Simulation summary

Compound, Case, Method, Shortest bond from adsorbate C to surface Ir [Å], Shortest bond from adsorbate O to surface Ir [Å], C-H bond length within the adsorbate [Å], C-O bond length within the adsorbate [Å], O-H bond length within the adsorbate [Å]
CH₂OH adsorbed on the (211) face of iridium already covered with 1.6 cyclopentadienyl ligands per square nanometer, 1.82 nm² cell, rev-vdW-DF2, 2.07, 2.25, 1.10, 1.48, 0.99